gas-phase reaction [Zr(OiPr)4]2 → 2 Zr(OiPr)4 / ωB97M(2)//PBE0-D3(BJ) (remark: not checked against measurements) / dissociation enthalpy ΔH at 298 K: 159.8 kJ mol⁻¹
the gas-phase reaction [Ba(OH)2]2 → 2 Ba(OH)2 / ωB97M-V//PBE0-D3(BJ) (remark: not checked against measurements) / dissociation enthalpy ΔH at 298 K: 215.1 kJ mol⁻¹ / ΔG_r at 298 K and 1 bar: 169 kJ mol⁻¹ / ΔG_r at 500 K and 1 bar: 137 kJ mol⁻¹ / ΔG_r at 700 K and 1 bar: 106 kJ mol⁻¹
gas-phase reaction [Bi(OEt)3]2 → 2 Bi(OEt)3 / PBE0-D3(BJ) (remark: not checked against measurements) / dissociation enthalpy ΔH at 298 K: 85.8 kJ mol⁻¹ / reaction entropy change at 298 K, 1 bar: 222 J/(mol K)
the gas-phase reaction [AlH2Et]2 → 2 AlH2Et / PBE0-D3(BJ) (remark: not checked against measurements) / dissociation enthalpy ΔH at 298 K: 157.2 kJ mol⁻¹ / reaction entropy change at 298 K, 1 bar: 190 J/(mol K)
gas-phase reaction [GaI]2 → 2 GaI / PBE0-D3(BJ) / dissociation enthalpy ΔH at 298 K: 74.9 kJ mol⁻¹ / reaction entropy change at 298 K, 1 bar: 123 J/(mol K)
the gas-phase reaction [InMe2(OtBu)]2 → 2 InMe2(OtBu) / PBE0-D3(BJ) (remark: not checked against measurements) / dissociation enthalpy ΔH at 298 K: 211.1 kJ mol⁻¹ / reaction entropy change at 298 K, 1 bar: 228 J/(mol K)
gas-phase reaction [CaF2]2 → 2 CaF2 / r²SCAN-D4//PBE0-D3(BJ) (remark: not checked against measurements) / dissociation enthalpy ΔH at 298 K: 272.7 kJ mol⁻¹
gas-phase reaction Sc2Cl6 → 2 ScCl3 / ωB97M-V//PBE0-D3(BJ) (remark: not checked against measurements) / ΔH_diss at 298 K: 196.9 kJ mol⁻¹